compound, case, theory, remark, result
a-(Al2O3)0.342(CaO)0.658, -, r²SCAN+rVV10, a learned potential made the glass, isochoric specific heat capacity from harmonic phonons at 100 K 0.288 J/(g K); isochoric specific heat capacity from harmonic phonons at 150 K 0.453 J/(g K); isochoric specific heat capacity from harmonic phonons at 200 K 0.582 J/(g K); isochoric specific heat capacity from harmonic phonons at 250 K 0.681 J/(g K); isochoric specific heat capacity from harmonic phonons at 300 K 0.756 J/(g K); isochoric specific heat capacity from harmonic phonons at 400 K 0.856 J/(g K)
a-Al42.86N14.29O42.86 (at.%), "point defect C(Al), mean over sites", HSE06, this method missed its lab check in oxides; a learned potential made the glass, "vertical CTL (0 → +1) vs. VBM 1.07 eV; unrelaxed charge transition level, energy below E_CBM, 0 → +1 in the 0 geometry 3.62 eV; vertical CTL (0 → -1) vs. VBM 4.50 eV; unrelaxed charge transition level, energy below E_CBM, 0 → -1 in the 0 geometry 0.03 eV"
Co77Ta5B18 metallic glass (at.%), -, r²SCAN, a learned potential made the glass, isochoric specific heat capacity from harmonic phonons at 100 K 0.207 J/(g K); isochoric specific heat capacity from harmonic phonons at 150 K 0.287 J/(g K); isochoric specific heat capacity from harmonic phonons at 200 K 0.335 J/(g K); isochoric specific heat capacity from harmonic phonons at 250 K 0.365 J/(g K); isochoric specific heat capacity from harmonic phonons at 300 K 0.385 J/(g K); isochoric specific heat capacity from harmonic phonons at 400 K 0.407 J/(g K)
a-(La2O3)0.374(HfO2)0.473(Al2O3)0.153, -, r²SCAN+rVV10, a learned potential made the glass, mean Born charge of Al 2.75 e; mean Born charge of Hf 4.68 e; mean Born charge of La 4.13 e; mean Born charge of O -2.44 e
a-(SiO2)0.104(Al2O3)0.036(TeO2)0.86, -, r²SCAN+rVV10, a learned potential made the glass, "κ_min (Cahill-Pohl, 300 K) 0.63 W m-1 K-1; Cahill-Pohl minimum thermal conductivity at high temperature 0.66 W m-1 K-1; longitudinal sound velocity 3.42 km/s; transverse speed of sound 1.94 km/s"
a-(SnO2)0.675(Al2O3)0.199(Ga2O3)0.126, -, r²SCAN+rVV10, a learned potential made the glass; this method failed its lab check; its conductivities tend to be low, AF thermal conductivity at 300 K 0.877 W m-1 K-1; D_th at 300 K 0.351 mm²/s
a-(Ta2O5)0.319(ZrO2)0.519(La2O3)0.163, -, r²SCAN+rVV10, a learned potential made the glass, mass per unit volume 6.94 g/cm^3
a-(Al2O3)0.481(SiO2)0.193(HfO2)0.178(SrO)0.148, -, r²SCAN+rVV10, a learned potential made the glass; this method failed its lab check; its conductivities tend to be low, thermal conductivity at 600 K from Allen-Feldman theory 1.16 W m-1 K-1
a-(TiO2)0.88(SrO)0.12, -, r²SCAN+rVV10, a learned potential made the glass, isochoric specific heat capacity from harmonic phonons at 500 K 0.765 J/(g K); isochoric specific heat capacity from harmonic phonons at 600 K 0.793 J/(g K)
amorphous Ti80Zr20 oxide, -, r²SCAN+rVV10, a learned potential made the glass; this method failed its lab check; its conductivities tend to be low, AF thermal conductivity at 300 K 1.16 W m-1 K-1; D_th at 300 K 0.438 mm²/s
amorphous Ge23Sb20S38Te19, -, r²SCAN+rVV10, a learned potential made the glass; this method failed its lab check; its conductivities tend to be low, thermal conductivity at 600 K from Allen-Feldman theory 0.167 W m-1 K-1
a-Si0.72Ca0.17Y0.11O0.562N0.809, -, r²SCAN+rVV10, a learned potential made the glass, mean Born charge of Ca 2.47 e; mean Born charge of N -2.38 e; mean Born charge of O -2.03 e; mean Born charge of Si 3.13 e; mean Born charge of Y 3.59 e
amorphous Si73La27 oxide, -, r²SCAN, a learned potential made the glass, formation energy per atom -3.123 eV atom⁻¹
a-(ZnO)0.698(GeO2)0.26(In2O3)0.042, -, r²SCAN+rVV10, a learned potential made the glass, mean Born charge of Ge 3.28 e; mean Born charge of In 3.18 e; mean Born charge of O -1.93 e; mean Born charge of Zn 2.12 e
a-Si0.78La0.22O1.046N0.563, -, r²SCAN+rVV10, a learned potential made the glass, mass per unit volume 3.65 g/cm^3
a-(In2O3)0.403(ZnO)0.288(MgO)0.273(Ga2O3)0.036, -, r²SCAN+rVV10, a learned potential made the glass, isochoric specific heat capacity from harmonic phonons at 100 K 0.184 J/(g K); isochoric specific heat capacity from harmonic phonons at 150 K 0.274 J/(g K); isochoric specific heat capacity from harmonic phonons at 200 K 0.343 J/(g K); isochoric specific heat capacity from harmonic phonons at 250 K 0.392 J/(g K); isochoric specific heat capacity from harmonic phonons at 300 K 0.427 J/(g K); isochoric specific heat capacity from harmonic phonons at 400 K 0.469 J/(g K)